First-principles data

Formula & Symmetry & Theory & Magnetic moment per atom [μB per atom] \\
\hline
RuCo6 & Cmcm & PBEsol & 1.27 \\